Calculated properties

Calculations on the 180° domain wall on (11-20) in wurtzite InN (the armchair inversion boundary, at +4% biaxial strain across the polar axis) with r²SCAN+rVV10 (remark: this method missed its lab check; one structure has almost no gap) yield a domain-wall expansion (wall-normal) of 6 pm.
Calculations on the 180° domain wall on (21-30) in wurtzite AlN (an IDB* with a kink every 2½ cells, whose step moves those kinks, at +4% biaxial strain across the polar axis) with r²SCAN+rVV10 (remark: this method missed its lab check) yield a domain-wall expansion (wall-normal) of 4 pm.
Calculations on the 180° domain wall on the (11-20) plane in wurtzite GaN (inversion domain boundary of armchair type, -3% equibiaxial strain ⊥ c) with r²SCAN+rVV10 (remark: this method missed its lab check) yield a domain-wall expansion (wall-normal) of 5 pm.
With r²SCAN+rVV10, we obtain for the 180° domain wall on (11-20) in wurtzite LiI (the armchair inversion boundary, at -3% biaxial strain across the polar axis) (remark: this method missed its lab check) a domain-wall expansion (wall-normal) of 7 pm.